Computed values

HSE06 predicts that the complex formed by Cl at the C position and P at the Si position in 4H-SiC (4H polytype, charge -1, spin 1/2, on the hexagonal site of C and the quasi-cubic site of Si, about C1 symmetry, nucleus: Si with 4 C at 1.88 to 1.90 Å, 2.67 Å from the atom with the most spin) (remark: the isotropic part lacks core polarization) has a ²⁹Si Fermi contact term of -2.78 MHz and an axial component b of the ²⁹Si hyperfine tensor (A∥ = a + 2b) of -1.93 MHz.
DD-PBE0 on HSE06 geometries gives the complex formed by Ga on a lattice site and an interstitial Co atom in Si (charge 0, spin 1, about C3v symmetry, nucleus: Si with 4 Si at 2.35 to 2.36 Å, 4.55 Å from the atom with the most spin, mean of 3 alike) (remark: the isotropic part lacks core polarization) a ²⁹Si Fermi contact term of -3.73 MHz and an axial component b of the ²⁹Si hyperfine tensor (A∥ = a + 2b) of -0.63 MHz.